Computed values

## ferroelectric orthorhombic HfO2, zirconium substituting for hafnium, charge -1, spin 1/2, about C1 symmetry, nucleus: Hf with 7 O at 2.04 to 2.27 Å, 3.52 Å from the atom with the most spin
DD-PBE0 on HSE06 geometries results
remark: hardly checked against measurements for such a metal; the electron may be partly the host's own; the isotropic part lacks core polarization
isotropic hyperfine coupling constant of ¹⁷⁷Hf: 15.7 MHz
¹⁷⁷Hf dipolar HFC A_dip (A∥ = A_iso + 2A_dip): 0.43 MHz

## tetragonal HfSiO4 (I4_1/amd), titanium substituting for hafnium paired with silicon on the hafnium site, charge +1, spin 1/2, about C1 symmetry, nucleus: Hf with 8 O at 2.07 to 2.48 Å, 2.16 Å from the atom with the most spin
DFT-HSE06 results
remark: the isotropic part lacks core polarization
isotropic hyperfine coupling constant of ¹⁷⁷Hf: -16.2 MHz
¹⁷⁷Hf dipolar HFC A_dip (A∥ = A_iso + 2A_dip): -0.60 MHz